ordered Mg0.5Hg0.5MnTe2 (Pm) by PBEsol+SOC (remark: not the ground state) -> total magnetic moment per atom 1.2 μB/atom
TiCo2In (Fm-3m), at the lattice parameters of HfCo2In by OFR2 -> total magnetic moment per atom 0.3 μB/atom
CoNi2Ga (P4/mmm) by TM -> total magnetic moment per atom 0.5 μB/atom
full-Heusler Co2MnSb, at 6 gigapascals by r²SCAN -> total magnetic moment per atom 1.5 μB/atom
CaRuNiO6 (P312) by PBEsol+SOC -> total magnetic moment per atom 0.2 μB/atom
NaCoF6 (R-3) by r²SCAN -> total magnetic moment per atom 0.2 μB/atom
GeCu2O4 (Fddd) by PBEsol+SOC -> total magnetic moment per atom 0.0 μB/atom
ErAuCu4 (F-43m), biaxially strained by -1.2% in the (001) plane by rMS-RPBEl (remark: doubtful: the run may have ended in a false, metastable or unconverged electronic or spin state) -> total magnetic moment per atom 0.4 μB/atom